Pd₃S₂ (R32) by r2SCAN => V/N 17.2 Å3/atom
KAgZrS₃ (Cmcm) by r2SCAN+rVV10 => magnetic moment per atom 0.00 μB per atom
TlHoTe₂ (R-3m) by r2SCAN+rVV10 => rigidity modulus 23 GPa, Young's modulus 56 GPa
Ca2PdZn2 (Immm), (011) surface by r2SCAN+rVV10 => γ_surf 0.93 J/m²
RhHf₇O₁₆ (P1), (010) facet by r2SCAN => γ_surf 1.29 J/m²
Ba₃RuO₆ (P2₁/c) by r2SCAN => magnetic moment per atom 0.00 μB per atom
HfMnGe (P-62m) by r2SCAN => V/N 16.5 Å3/atom
Sn4SbSe7 (Cm) by RPBE (remark: on (001)) => areal double-layer capacitance Cdl from DFT-RPBE 11.5 μF/cm², PZC (RPBE) -0.18 V
FeGa₂F₉ (P-3m1) by r2SCAN+rVV10 => compression modulus 126 GPa
BeCN2 (I-4m2), interstitial Na by r2SCAN, against HSE06's band edges => defect donor level below the conduction band edge 1.98 eV, acceptor level above the VBM 3.03 eV, deepest defect level measured from the nearest band edge 1.98 eV
chalcopyrite copper gallium telluride by r2SCAN+rVV10 => compression modulus 58 GPa [expt.: bulk modulus = 44 GPa (chalcopyrite)]
antiperovskite Mn₃ZnN, (111) facet by r2SCAN => vacuum work function 4.67 eV
wurtzite GaSb (P63mc) by r2SCAN+rVV10 => degree of flatness of the equilibrium particle shape 1, ⟨γ⟩_Wulff 0.65 J/m²
ZrSnO₄ (Cmmm), Y_Zr by the study of a defect (r2SCAN, against HSE06's band edges, with one trapped carrier's self-interaction removed) => formation energy of the defect with the Fermi level at mid-gap, under growth conditions that favour it 1.03 eV
NbTe₅ (P2₁/m) by r2SCAN+D4 => magnetic moment per atom 0.04 μB per atom
Hf3CuGa3 (C2/m) by r2SCAN+rVV10 => V/N 17.2 Å3/atom
YGa (Cmcm) by PBEsol => density ρ 5.69 g/cm³, energy above the convex hull of competing phases -29 meV per atom, total DOS at the Fermi energy 0.94 per eV per atom
CuCd₂GaTe₄ (I-42m), V_Cd× by r2SCAN+rVV10 => change in net magnetic moment per vacancy 0.00 Bohr magnetons
Ba2YO4 (I4/mmm) by r2SCAN => V/N 18.4 Å3/atom
Zr5Al (Cmmm), (010) surface by the study of a molecule's splitting in DFT (r2SCAN, on a path from the gas that only a learned potential relaxed) (remark: on (010)) => dissociative adsorption barrier of gas-phase H₂ (r2SCAN) 0 eV
antiperovskite Sc₃AlC (Pm-3m) by r2SCAN => surface energy γ of the lowest-energy face in its most stable termination 1.43 J/m², work function ϕ of the energetically favoured termination of the easiest-to-form crystal face 3.32 eV
BaMg₄Si₃ (P4/mmm) by PBEsol => rigidity modulus 43 GPa, Young's modulus 103 GPa
ordered Mg₀.₂₅Hg₀.₇₅S (P-43m), (100) facet by r2SCAN+rVV10 => γ_surf 0.34 J/m²
CaCu₂O₄ (I4₁/a), (110) facet by r2SCAN (remark: may be polar) => γ_surf 1.48 J/m²
Ni₉GaB₈ (Cmcm), Fᵢ by r2SCAN => binding energy of a single interstitial F atom 0.31 eV, excess volume of the cell with one added F atom over the pristine cell 10.4 Å^3, total magnetic moment of the cell with one extra F atom relative to the pristine cell 0.00 Bohr magnetons
Ba(O2)2 (P-1), (011) surface by r2SCAN (remark: perhaps lowered by a distortion) => γ_surf 0.25 J/m²
ordered InSb₀.₅As₀.₅ (P-4m2) by r2SCAN+rVV10 => rigidity modulus 25 GPa, Young's modulus 64 GPa
Cu₂GeTeS₂ (Imm2), Ni_Cu by the study of a defect (r2SCAN, against HSE06's band edges) => formation energy of the defect with the Fermi level at mid-gap, under growth conditions that favour it 0.65 eV
Dy3CoGe3 (C2/m) by r2SCAN => elongation ratio of the Wulff shape 1.14, degree of flatness of the equilibrium particle shape 1.137, Wulff area fraction of the main facet family 26 %, ⟨γ⟩_Wulff 1.24 J/m², energy of formation of a 5 nm nanocrystal -0.641 eV/atom, sphericity (Wulff construction) 0.92
As₂Te₂S (R-3m) by HSE06 => free-standing single-layer band gap calculated with the HSE06 hybrid functional 1.40 eV
Pr₂HoSi₂ (P4/mbm), (301) facet by r2SCAN => vacuum work function 3.10 eV
Ba2ThHf6O16 (R-3) by r2SCAN => density ρ 8.98 g/cm³, energy above the convex hull of competing phases 97 meV per atom, cohesive energy 7.44 eV/atom